First-principles data

* SiH3CH3* dissociating into SiH2CH3* and H* on Ru/Si-terminated RuSi (CsCl type) (110) precovered with 8.2 CH3 per square nanometre, 0.97 nm² of surface per periodic cell: harmonic transition-state theory on optB88-vdW//rev-vdW-DF2 (remark: the same calculation in rev-vdW-DF2 missed its lab check on clean surfaces' barriers; the surface itself rearranges; the layer rearranges into a higher form than its reference, and a lower one may exist) log10(kf/s⁻¹) at 200 °C 10.3, log10(kf/s⁻¹) at 300 °C 10.8, log10(kf/s⁻¹) at 400 °C 11.2, base-10 logarithm of the per-site reverse rate constant in s⁻¹ at 300 °C and unit coverages 8.5, log10 of the probability of reaction per impinging gas molecule at 300 °C, provided the layer does not block it -4.5
* K atom inserted into amorphous W39Si23N38, initially placed in the largest voids and relaxed, averaged over sites: r2SCAN (remark: a learned potential made the glass) K Bader charge at the local minimum 0.71 e, volume of the Bader basin of K at its resting site 14.9 Å³, magnetic moment of K at its equilibrium site 0 μB, d_min(K–X) at rest, X = any neighbouring atom 2.43 Å
* gas-phase protolysis Cu(hfac)(vtms) + CH3OH → Cu(CH3O)(vtms) + Hhfac, Hhfac: hexafluoroacetylacetone (enol), hfac: hexafluoroacetylacetonate, vtms: vinyltrimethylsilane, SiC5H12: collision-limit rate theory on r2SCAN-D4//ωB97X-D3(BJ) (remark: the same calculation in ωB97M-V missed its lab check on rates; no saddle was found, and the real rate may be far lower) upper bound on log10 k_HPL at 100 °C (k in cm³/molecule/s) -27.4, upper bound on log10 k_HPL at 200 °C (k in cm³/molecule/s) -23.3, upper bound on log10 k_HPL at 300 °C (k in cm³/molecule/s) -20.5, upper bound on log10 k_HPL at 400 °C (k in cm³/molecule/s) -18.6
* single In vacancy near where Al2O3 meets the As-terminated (001) face of In0.5Ga0.5As, interface 2 (lower, As-terminated In0.5Ga0.5As (001) vs Al2O3), 8.4 Å into In0.5Ga0.5As, site with 4 As bonds: TASK (remark: one site in one model; the defect moves or rebonds away from this site; not converged with the cell's size; a broken-symmetry spin state; the same calculation in HSE06 missed its lab check) effective correlation energy U_eff at charge state 0 -0.79 eV